{"compound": "cubic K4GdNp3O12", "space_group": "Im-3m", "method": "r2SCAN shifted to the HSE06 gap", "Abbe value": 13}
{"compound": "monoclinic C14H11BrO2S", "space_group": "P21", "method": "r2SCAN+rVV10 shifted to the HSE06 gap", "Abbe value": 4.7}